First-principles data

At the HSE06 on r2SCAN geometries level, an O atom (bonded to 1 In and 3 Zn; 2.48 Å from the defect) at an O vacancy (charge +2; the missing O was bonded to 1 In and 3 Zn; nearest metals Zn at 2.0 Å, In at 2.2 Å, Zn at 2.4 Å, Zn at 2.7 Å and Zn at 3.3 Å) in amorphous InGaZnO4 (remark: such values missed their lab check; a learned potential made the glass; includes a lasting rearrangement of the glass) shows an oxygen-17 quadrupolar coupling C_Q of -2.61 MHz. According to r²SCAN, an O atom (bonded to 2 Ga and 1 Zn; 3.57 Å from the defect) at interstitial H (charge +1; as a hydroxyl; nearest metals Zn at 2.3 Å, Zn at 2.5 Å, Ga at 2.5 Å, In at 2.9 Å and Ga at 3.0 Å) in amorphous In-Ga-Zn-O (In:Ga:Zn = 1:1:2) (remark: such values missed their lab check; a learned potential made the glass) has an oxygen-17 quadrupolar coupling C_Q of 4.82 MHz and a η (EFG) of 0.27. At the r²SCAN level, an O atom (bonded to 1 In, 1 Ga and 2 Zn; 3.08 Å from the defect) at interstitial H (charge -1; as H on metal; nearest metals Zn at 1.6 Å, In at 1.9 Å, Ga at 2.8 Å, In at 2.9 Å and In at 2.9 Å) in amorphous In-Ga-Zn-O (In:Ga:Zn = 1:2:1) (remark: such values missed their lab check; a learned potential made the glass; usually not the lowest form at this charge) shows an oxygen-17 quadrupolar coupling C_Q of -2.90 MHz and a η (EFG) of 0.69. At the LAK on r2SCAN geometries level, an O atom (bonded to 2 Ga and 2 Zn; 2.78 Å from the defect) at an O vacancy holding two H (charge +2; as one H on metal and a hydroxyl; the missing O was bonded to 2 Ga and 1 Zn; nearest metals Ga at 1.8 Å, Ga at 1.9 Å, Zn at 2.3 Å, Zn at 2.7 Å and Zn at 3.6 Å) in amorphous Ga-Zn mixed oxide with a molar Ga-to-Zn ratio of 1:2 (remark: such values missed their lab check; a learned potential made the glass) shows an oxygen-17 quadrupolar coupling C_Q of -3.36 MHz. According to HSE06 on r2SCAN geometries, an O atom (bonded to 1 Ga and 2 Zn at 1.83 to 1.95 Å) in amorphous In-Ga-Zn-O (In:Ga:Zn = 1:3:6) (quenched sample no. 2, free of defects) (remark: such values missed their lab check; a learned potential made the glass; the sign means little, as η is near 1) has an oxygen-17 quadrupolar coupling C_Q of 4.15 MHz. According to r²SCAN, an O atom (bonded to 3 Ga and 1 Zn; to 3 Ga without the defect; 3.33 Å from the defect) at an O vacancy holding one H (charge -1; as H on metal; the missing O was bonded to 3 Ga; nearest metals Ga at 1.8 Å, Ga at 1.9 Å, Ga at 2.3 Å, Zn at 3.1 Å and Zn at 3.2 Å) in amorphous Ga-Zn mixed oxide with a molar Ga-to-Zn ratio of 1:1 (remark: such values missed their lab check; a learned potential made the glass; metals trap two of the electrons, and in HSE06 such forms are almost never as stable as charge +1) has an oxygen-17 quadrupolar coupling C_Q of -2.48 MHz and a η (EFG) of 0.73. At the HSE06 on r2SCAN geometries level, an O atom (neighbours Zn at 1.98 Å (which has 4 O), Zn at 2.00 Å (4 O), Zn at 2.06 Å (4 O), In at 2.17 Å (5 O); 2.73 Å from the defect) at an O vacancy (charge 0; the missing O was bonded to 3 In; nearest metals In at 1.8 Å, In at 1.9 Å, In at 2.7 Å, Zn at 3.0 Å and Zn at 3.3 Å) in amorphous In-Zn mixed oxide with a molar In-to-Zn ratio of 1:1 (remark: such values missed their lab check; a learned potential made the glass) shows an oxygen-17 quadrupolar coupling C_Q of -2.24 MHz and a η (EFG) of 0.67. According to HSE06 on r2SCAN geometries, an O atom (bonded to 3 In; 3.72 Å from the defect) at interstitial H (charge +1; as a hydroxyl; nearest metals Ga at 2.4 Å, In at 2.7 Å, In at 2.7 Å, Ga at 2.9 Å and Ga at 3.1 Å) in amorphous In-Ga-Zn-O (In:Ga:Zn = 4:1:1) (remark: such values missed their lab check; a learned potential made the glass; the sign means little, as η is near 1) has an oxygen-17 quadrupolar coupling C_Q of -5.14 MHz. At the HSE06 on r2SCAN geometries level, an O atom (bonded to 3 Ga at 1.84 to 2.11 Å) in amorphous In-Ga-Zn-O (In:Ga:Zn = 2:3:1) (quenched sample no. 1, free of defects) (remark: such values missed their lab check; a learned potential made the glass) shows an oxygen-17 quadrupolar coupling C_Q of 4.51 MHz. According to r²SCAN, an O atom (bonded to 3 In; 2.63 Å from the defect) at an O vacancy (charge +2; the missing O was bonded to 4 In; nearest metals In at 2.2 Å, In at 2.3 Å, In at 2.3 Å, In at 2.7 Å and In at 3.6 Å) in glassy In2O3 (remark: such values missed their lab check; a learned potential made the glass; includes a lasting rearrangement of the glass) has an oxygen-17 quadrupolar coupling C_Q of 5.14 MHz and a η (EFG) of 0.19. According to r²SCAN, an O atom (bonded to 3 In at 2.04 to 2.23 Å) in amorphous In-Ga-Zn-O (In:Ga:Zn = 10:1:1) (quenched sample no. 3, free of defects) (remark: such values missed their lab check; a learned potential made the glass) has an oxygen-17 quadrupolar coupling C_Q of -3.31 MHz and a η (EFG) of 0.80. At the r2SCAN with semicore states level, an O atom (bonded to 3 In and 1 Ga at 1.90 to 2.29 Å) in amorphous In-Ga-Zn oxide (In:Ga:Zn = 2:2:1) (defect-free, quenched sample 3) (remark: such values missed their lab check; a learned potential made the glass) shows an oxygen-17 quadrupolar coupling C_Q of -1.45 MHz. According to r²SCAN, an O atom (bonded to 1 In, 1 Ga and 2 Zn at 1.97 to 2.19 Å) in amorphous In-Ga-Zn oxide (In:Ga:Zn = 2:1:2) (defect-free, quenched sample 3) (remark: such values missed their lab check; a learned potential made the glass) has an oxygen-17 quadrupolar coupling C_Q of 3.64 MHz and a η (EFG) of 0.36. According to LAK on r2SCAN geometries, an O atom (bonded to 3 In; 3.16 Å from the defect) at interstitial H (charge -1; as a hydroxyl; nearest metals In at 2.5 Å, In at 2.7 Å, Zn at 2.8 Å, Zn at 2.8 Å and In at 2.9 Å) in amorphous In-Ga-Zn-O (In:Ga:Zn = 2:1:1) (remark: such values missed their lab check; a learned potential made the glass; the structure isn't a minimum in HSE06; metals trap two of the electrons, and in HSE06 such forms are almost never as stable as charge +1; includes a lasting rearrangement of the glass) has an oxygen-17 quadrupolar coupling C_Q of 3.87 MHz. At the HSE06 on r2SCAN geometries level, an O atom (bonded to 2 In and 2 Zn; 2.98 Å from the defect) at an O vacancy (charge +2; the missing O was bonded to 3 In and 1 Zn; nearest metals In at 2.4 Å, In at 2.5 Å, Zn at 2.7 Å, In at 2.9 Å and Zn at 3.1 Å) in amorphous In-Ga-Zn-O (In:Ga:Zn = 5:1:6) (remark: such values missed their lab check; a learned potential made the glass) shows an oxygen-17 quadrupolar coupling C_Q of -2.44 MHz. According to HSE06 on r2SCAN geometries, an O atom (bonded to 2 In, 1 Ga and 1 Zn; 3.90 Å from the defect) at interstitial H (charge -1; as a hydroxyl; nearest metals Zn at 2.3 Å, Ga at 2.5 Å, In at 2.7 Å, In at 2.7 Å and In at 2.7 Å) in amorphous In-Ga-Zn-O (In:Ga:Zn = 3:2:1) (remark: such values missed their lab check; a learned potential made the glass; it may ionize in a larger cell; metals trap two of the electrons, and in HSE06 such forms are almost never as stable as charge +1; includes a lasting rearrangement of the glass; the sign means little, as η is near 1) has an oxygen-17 quadrupolar coupling C_Q of -1.29 MHz.